Computed values

W(110) (clean surface), reaction WOCl4 → WOCl3* + Cl* at a full inhibitor layer of butanethiol (bound by BuSH → C4H9S* + ½ H2; 6.1 per nm²), less one molecule per cell,, slab cell with a surface area of 1.48 nm²; r2SCAN+rVV10 (remark: its electronic state is in doubt; the inhibitors move aside, over an unknown barrier; the reference layer relaxed to a lower form); shorter reacting W-Cl distance at the transition state 2.54 Å; TS W···Cl distance, longer reacting contact 3.42 Å; reacting W···W separation at the saddle point 2.82 Å
OH-terminated amorphous HfO2 (6.7 OH nm⁻²), reaction SiH3Cl → SiH3* + Cl*, slab cell with a surface area of 1.19 nm²; r2SCAN+rVV10 (remark: one patch of a glass that a learned potential made; other bonds change too); newly formed Si-O bond length in the product 1.63 Å; newly formed Cl-Hf bond length in the product 2.58 Å
Ru(0001) (clean surface), bis(cyclopentadienyl)nickel adsorbed on a full inhibitor layer of (dimethylamino)trimethylsilane (bound by SiMe3(NMe2) → SiC5H14N* + ½ H2; 1.9 per nm²), less one molecule per cell,, slab cell with a surface area of 1.57 nm²; transition-state theory on r2SCAN+rVV10 (remark: not checked against measurements; with estimated vibrations); Arrhenius parameter E_a of molecular desorption at 250 °C 3.77 eV; log10 of the pre-exponential for desorption of the adsorbed molecule without reaction, in s⁻¹, at 250 °C 19.5; lg(k_des/s⁻¹), molecular desorption, T = 150 °C -25.4; lg(k_des/s⁻¹), molecular desorption, T = 250 °C -16.7; lg(k_des/s⁻¹), molecular desorption, T = 350 °C -10.9
bare TiN(100), reaction [C4H9S]* + Mo(CO)6 → [C4H9S]Mo(CO)5* + CO at a full inhibitor layer of butanethiol (bound by BuSH → C4H9S* + ½ H2; 5.6 per nm²), less one molecule per cell,, 1.78 nm² cell, gas at 10 Pa; transition-state theory on optB88-vdW//r2SCAN+rVV10 (remark: not checked against measurements; an unconfirmed saddle; the reference layer relaxed to a lower form; with estimated vibrations); common logarithm of the net per-site reaction rate in s⁻¹ at 150 °C, competition from other reactions ignored -27.5; common logarithm of the net per-site reaction rate in s⁻¹ at 250 °C, competition from other reactions ignored -22.6; common logarithm of the net per-site reaction rate in s⁻¹ at 350 °C, competition from other reactions ignored -19.3
dried amorphous SiO2, with strained, exposed Si and 1.4 free OH per nm², reaction [C6H5N]H* + Ru(EtCp)2 → [C6H5N]Ru(EtCp)* + EtCpH (Ru(EtCp)2 = bis(ethylcyclopentadienyl)ruthenium) at a full inhibitor layer of aniline (bound by aniline → C6H6N* + H*; 1.4 per nm²), less one molecule per cell,, 1.45 nm² cell; rev-vdW-DF2//r2SCAN+rVV10 (remark: not checked against measurements; one patch of a glass that a learned potential made; the slab has a lower form); ΔE‡ relative to the separated reactants 1.82 eV; energy of the adsorbed products relative to the separated reactants 0.77 eV; E(separated products) − E(separated reactants) 1.97 eV
amorphous WO3 with 4.1 OH per nm² (a model of tungsten's native oxide), carrying the product of O-H* + Ru(acac)2(CO)2 → O-Ru(acac)(CO)2* + Hacac, H2 adsorbed, slab cell with a surface area of 1.46 nm²; ωB97M-V//r2SCAN+rVV10 (remark: not checked against measurements; one patch of a glass that a learned potential made; the precursor's own reaction is doubtful); molecular adsorption energy (negative if bound) -0.11 eV
Cu(111) (clean surface), reaction HfCp(NMe2)3 → C11H22HfN3* + H* (by C-H scission; HfCp(NMe2)3 = (cyclopentadienyl)tris(dimethylamido)hafnium) at a full inhibitor layer of butyltrihydroxysilane (bound by Si(nBu)(OH)3 → SiC4H11O3* + ½ H2; 5.4 per nm²), in-plane cell area 1.48 nm², pressure of the gas 10 Pa; transition-state theory on optB88-vdW//r2SCAN+rVV10 (remark: not checked against measurements; a surface atom is drawn up, over an unknown barrier; from a constrained structure, not a true saddle; the reference layer relaxed to a lower form; with estimated vibrations); activation energy for reaction out of the adsorbed state from the Arrhenius equation at 250 °C 3.43 eV; log10 k_fwd (k_fwd in s⁻¹, adsorbed reactant) at 250 °C -20.3; lg of the reactive collision probability at the surface at 250 °C -33.2
OH-terminated amorphous Al2O3 (7.2 OH nm⁻²), reaction O-H* + WOCl4 → O-WOCl3* + HCl at a full inhibitor layer of (dimethylamino)trimethylsilane (bound by SiMe3(NMe2) + H* → SiC3H9* + C2H7N; 2.7 per nm²), in-plane cell area 1.11 nm², pressure of the gas 10 Pa; transition-state theory on r2SCAN+rVV10 (remark: not checked against measurements; one patch of a glass that a learned potential made; the slab has a lower form; with estimated vibrations); activation energy for reaction out of the adsorbed state from the Arrhenius equation at 400 °C 1.21 eV; log10 of the prefactor of the reaction from the adsorbed state in s⁻¹ at 400 °C 11.9; log10 k_fwd (k_fwd in s⁻¹, adsorbed reactant) at 400 °C 2.9; log10(k_rev/s⁻¹) at 400 °C 9.9; lg of the reactive collision probability at the surface at 400 °C -9.6
model Ru native oxide: disordered RuO2 overlayer on Ru(0001), 3.8 OH per nm², reaction O-H* + Ru(tmm)(CO)3 → O-Ru(CO)3(tmm·H)* (Ru(tmm)(CO)3 = tricarbonyl(trimethylenemethane)ruthenium) at a full inhibitor layer of acetylacetone (enol) (bound by Hacac + OH* → C5H7O2* + H2O; 2.5 per nm²), less one molecule per cell,, slab cell with a surface area of 1.57 nm²; r2SCAN+rVV10 (remark: not checked against measurements; one patch of a glass that a learned potential made); energy of the adsorbed products relative to the separated reactants -0.71 eV
Si(100)-(2×1), with one H on each dimer atom, reaction Si-H* + Ru(acac)2(CO)2 → Si-Ru(acac)(CO)2* + Hacac (Ru(acac)2(CO)2 = bis(acetylacetonato)dicarbonylruthenium), 2.36 nm² cell, gas at 10 Pa; transition-state theory on rev-vdW-DF2//r2SCAN+rVV10 (remark: this method missed its lab check on sticking probabilities; the saddle may be that of another motion); common logarithm of the net per-site reaction rate in s⁻¹ at 150 °C, competition from other reactions ignored -13.7; common logarithm of the net per-site reaction rate in s⁻¹ at 250 °C, competition from other reactions ignored -11.5; common logarithm of the net per-site reaction rate in s⁻¹ at 350 °C, competition from other reactions ignored -9.9; common logarithm of the net per-site reaction rate in s⁻¹ at 450 °C, competition from other reactions ignored -8.8